| Compound | Symmetry | System | Method | Remark | EA [eV] |
|---|---|---|---|---|---|
| RbSr<sub>2</sub>TaO<sub>5</sub> | Immm, no. 71 | (010) face, 12.5 Å film | HSE03+SOC | - | 2.73 |
| Ca2AuO2Br | R-3m | (11-20) surface, 5.7 Å film | WC | - | 1.46 |
| HgZn<sub>2</sub>SSe<sub>2</sub> | Imm2, no. 44 | (010) face, 6.1 Å film | hybrid DFT (HSE06) | - | 3.86 |
| ordered W<sub>0.25</sub>Mo<sub>0.75</sub>SeTe | - | neutral Mo<sub>Se</sub> defect (site 3 of 4) in a sheet, 72-atom cell | HSEsol | doubtful | 4.33 |
| InGa<sub>2</sub>As<sub>2</sub>Sb | I-4m2, no. 119 | (100) face, 10.5 Å film | DFT (r2SCAN) | - | 4.11 |
| K<sub>2</sub>HgSnSe<sub>4</sub> | I-42m, no. 121 | (001) face, 10.4 Å film | HISS | - | 5.35 |
| Cs<sub>2</sub>HfCl<sub>4</sub>Br<sub>2</sub> | C2/m, no. 12 | (010) face, 14.7 Å film | DFT (r2SCAN) | - | 2.90 |
| RbScTe<sub>2</sub> | R-3m, no. 166 | (11-20) face, 6.4 Å film | DFT (PBEsol) | - | 3.28 |
| cesium tetrafluoroantimonate | C2, no. 5 | (100) face, 11.3 Å film | mBEEF | - | 2.36 |
| MgPbSSe | P-6m2, no. 187 | (11-20) face, 4.0 Å film | DFT (PBEsol) | - | 3.38 |
| Pb3TeO4I2 | Amm2 | (010) surface, 5.7 Å film | HISS+SOC | - | 4.24 |
| ordered Hf<sub>0.25</sub>Zr<sub>0.25</sub>Ti<sub>0.5</sub>Se<sub>2</sub> | C2/m, no. 12 | nanosheet, 2 layers | r2SCAN+rVV10 | - | 5.49 |
| ordered SnS<sub>0.25</sub>Se<sub>1.75</sub> | Cm, no. 8 | nanosheet, 2 layers | SCAN | doubtful | 5.25 |
| Ba<sub>2</sub>MgAsSb | Cmc2<sub>1</sub>, no. 36 | (100) face, 9.5 Å film | DFT (PBEsol) | - | 2.79 |
| SrSn<sub>2</sub>Te<sub>3</sub> | P-3m1, no. 164 | (11-20) face, 11.3 Å film | HISS | - | 3.46 |
| PbSnSSe | P2<sub>1</sub>/m, no. 11 | (010) face, 4.2 Å film | TPSS | - | 3.23 |
| InAl2As3 | Pmn21 | (100) surface, 12.3 Å film | PBEsol+D3 | - | 4.02 |
| BiScTe<sub>3</sub> | R3m, no. 160 | nanosheet, 2 layers | LDA+SOC | doubtful | 5.21 |
| HBiSe2O6 | Cmc21 | sheet, 2 layers | HLE16 | doubtful | 4.18 |
| CsInBr<sub>3</sub> | P-1, no. 2 | (010) face, 22.5 Å film | DFT (r2SCAN) | - | 2.87 |
| SrZnAsF | - | (100) film, about 8 Å thick, with P for the outermost As | hybrid DFT (HSE06) | - | 2.16 |
| Cs<sub>2</sub>NaMnH<sub>6</sub> | P-3m1, no. 164 | (11-20) face, 6.2 Å film | hybrid DFT (HSE06) | - | 1.26 |
| LiH2N | - | sheet | DFT (PBEsol) | - | 1.47 |
| ordered Sc<sub>0.75</sub>Al<sub>0.25</sub>N | Pmmn, no. 59 | (001) face, 12.3 Å film | vdW-DF-C09 | - | 2.54 |